monoclinic HfO2 (P21/c), Al on Hf's site next to Nb on Hf's site, charge -1, spin 1/2, about C1 symmetry, nucleus: Nb with 7 O at 2.02 to 2.25 Å, part of the defect and with the most spin by r2SCAN on HSE06 geometries (remark: transition-metal guests' couplings missed their lab check; the orbital term is left out, and may be large; in a test radical the isotropic part was over 25% off the all-electron value) => axial ⁹³Nb hyperfine coupling b (A∥ = a + 2b) 95.4 MHz
fluorite calcium fluoride, Ca vacancy, spin magnetic moments of 0 and 1 μB in charge states 0 and -1, respectively by DD-r2SCAN (remark: a lower electronic state was found; such values missed their lab check) => relaxation energy (charge 0, from the geometry of charge -1) 4.62 eV, relaxation energy (charge -1, from the geometry of charge 0) 6.35 eV
V_O–S complex near the a-HfO₂/a-In₂O₃ interface, 2.4 angstroms inside the In₂O₃ (amorphous) from interface 1 by HISS (remark: one site in one model; a metastable level in HSE06; includes a wider rearrangement of the stack; the same calculation in HSE06 missed its lab check) => transition level above valence band of amorphous In2O3 (+3/+2) 1.79 eV
initially clean Al(110) with 13.3 Cl atoms added per nm², recoil ejection of AlCl from the surface, kick along the outward normal to the group fragment of 1 Al and 1 Cl as a whole with ligands that it shared with its neighbours, which has 6 Al-Al and 1 Cl-Al bonds to the surface and whose Al lies 5.69 Å below the highest atom, 0.90 nm² cell at 0 K, one trajectory after a recoil of 6.039 eV, the departing fragment being the kicked atoms with any ligands that hung on them, less any that have broken away by r2SCAN molecular dynamics (remark: may be off, as the trajectory didn't conserve energy well) => rise of the departing fragment (at 202.88 fs) 3.51 Å, rise of the departing fragment (at 245.74 fs) 4.04 Å, rise of the departing fragment (at 311.96 fs) 4.52 Å, rise of the departing fragment (at 397.67 fs) 5.00 Å, rise of the departing fragment (at 471.69 fs) 5.52 Å, rise of the departing fragment (at 534.02 fs) 6.00 Å
amorphous Ga-Zn-O with Ga:Zn = 1:1, O atom (bonded to 2 Ga and 2 Zn; to 1 Ga and 2 Zn without the defect; 3.63 Å from the defect) at interstitial H (charge -1; as a hydroxyl; nearest metals Zn at 2.4 Å, Zn at 2.4 Å, Zn at 2.5 Å, Zn at 2.6 Å and Ga at 2.7 Å) by HSE06 on r2SCAN geometries (remark: such values missed their lab check; a learned potential made the glass; metals trap two of the electrons; includes a lasting rearrangement of the glass) => quadrupole coupling C_Q of ¹⁷O 1.76 MHz
gaseous CO, name: carbon monoxide by binary-encounter-Bethe (BEB) theory on G0W0 levels//ωB97X-D3(BJ) (remark: not checked against measurements) => electron energy at the peak of the ionization cross section 97 eV
pristine TiN (100) facet, C atom (bonded to 2 H, and to N and Ti of the surface) of intact adsorbed CH2, surface concentration Γ = 0.86 nm⁻² by RPBE ΔSCF on r2SCAN+rVV10 geometries (remark: not checked against measurements) => core-level C 1s binding-energy shift (relative to C bonded to 4 H in gaseous CH4, after adding the adsorbate-free surface's work function) -3.48 eV
wurtzite zinc oxide, N-for-O substitution neighboring a Na-for-Zn substitution, defect charge +4, C1 point symmetry by HSE06 at r2SCAN's lattice (remark: further local modes may be missing) => mean distance from N to 2 O neighbours (for the defect's N) 1.241 Å
cubic ZnS (F-43m) with Ga on 3.12% of the Zn sites (8.0×10²⁰ cm⁻³), periodic array of neutral dopants, at the undoped r2SCAN lattice, no spin-orbit coupling by r²SCAN (remark: not checked against measurements; its carriers are neither clearly free nor bound) => calculated mean energy of the majority-spin impurity band in the gap (above the valence band edge) 2.56 eV, calculated bottom of the majority-spin impurity band in the gap (above the valence band edge) 2.26 eV, calculated top of the majority-spin impurity band in the gap (above the valence band edge) 2.62 eV, filling of the majority-spin impurity band in the gap 97 %, share on Ga of the majority-spin impurity band in the gap 38 %, share on Ga's neighbors of the majority-spin impurity band in the gap 45 %
rhombohedral lanthanum aluminate, Ti-for-Al substitution, spin magnetic moments of 0 and 1 μB in charge states +1 and 0, respectively by r²SCAN (remark: such values missed their lab check) => emission width at 0 K (hole capture at charge 0) 0.52 eV
CH₂CH₂OH* on Cl-precovered Ir(111), 7.8 Cl nm⁻², A = 1.03 nm² by rev-vdW-DF2 (remark: the layer rearranges into a higher form than its reference, and a lower one may exist; the search may have missed a lower arrangement of the layer) => shortest bond from adsorbate C to surface Ir 2.12 Å, shortest bond from adsorbate O to surface Ir 2.15 Å, longest C-H bond length within the adsorbate 1.11 Å, C-C bond length within the adsorbate 1.49 Å, C-O bond length within the adsorbate 1.46 Å, O-H bond length within the adsorbate 1.00 Å
the reaction MeCpH* → (MeCp)* + H* on Al-terminated D023-ZrAl3(110), MeCpH: 1-methylcyclopentadiene by rev-vdW-DF2 (remark: this method missed its lab check) => activation barrier from the adsorbed reactant 0.87 eV, energy of the transition state relative to the gas-phase reactant -0.29 eV